crystal & case & theory & remark & (+3/+2) trap energy level above the β-Ga₂O₃ valence band (ET − EV) [eV] & (+2/+1) trap energy level above the β-Ga₂O₃ valence band (ET − EV) [eV] \\
\hline
C on O's site near the interface of amorphous SiO2 on β-Ga2O3(-201) & 3.2 Å into the β-Ga2O3 from interface 1 & TASK & one site in one model; a metastable level in HSE06; includes a wider rearrangement of the stack; the same calculation in HSE06 missed its lab check & 1.16 & 2.41 \\